First-principles data

nickel cobalt fluoride Ni<sub>3</sub>CoF<sub>8</sub> [C222] by r²SCAN+U => Ni-projected ⟨ω<sub>ph</sub>⟩ 228 1/cm, Co-projected ⟨ω<sub>ph</sub>⟩ 221 1/cm, F-projected ⟨ω<sub>ph</sub>⟩ 312 1/cm
Cu2SiS3 [Cmc21] by DFT-r2SCAN => Cu-projected ⟨ω<sub>ph</sub>⟩ 119 1/cm, Si-projected ⟨ω<sub>ph</sub>⟩ 365 1/cm, S-projected ⟨ω<sub>ph</sub>⟩ 285 1/cm
TaNiGa [F-43m] by DFT-r2SCAN => Ta-projected ⟨ω<sub>ph</sub>⟩ 143 1/cm, Ni-projected ⟨ω<sub>ph</sub>⟩ 249 1/cm, Ga-projected ⟨ω<sub>ph</sub>⟩ 196 1/cm
Tb-Ga compound TbGa<sub>3</sub> [P6<sub>3</sub>/mmc] by DFT-r2SCAN => Tb-projected ⟨ω<sub>ph</sub>⟩ 102 1/cm, Ga-projected ⟨ω<sub>ph</sub>⟩ 140 1/cm
Ba<sub>4</sub>P<sub>2</sub>S [Fd-3m] by r²SCAN+rVV10 => Ba-projected ⟨ω<sub>ph</sub>⟩ 82 1/cm, P-projected ⟨ω<sub>ph</sub>⟩ 188 1/cm, S-projected ⟨ω<sub>ph</sub>⟩ 157 1/cm
epsilon-bismuth trioxide by DFT-r2SCAN => Bi-projected ⟨ω<sub>ph</sub>⟩ 109 1/cm, O-projected ⟨ω<sub>ph</sub>⟩ 380 1/cm
lanthanum chromium germanide LaCrGe<sub>3</sub> [P6<sub>3</sub>/mmc] by DFT-r2SCAN => La-projected ⟨ω<sub>ph</sub>⟩ 105 1/cm, Cr-projected ⟨ω<sub>ph</sub>⟩ 191 1/cm, Ge-projected ⟨ω<sub>ph</sub>⟩ 158 1/cm
K2GeF6 [P-3m1] by DFT-r2SCAN => K-projected ⟨ω<sub>ph</sub>⟩ 121 1/cm, Ge-projected ⟨ω<sub>ph</sub>⟩ 311 1/cm, F-projected ⟨ω<sub>ph</sub>⟩ 315 1/cm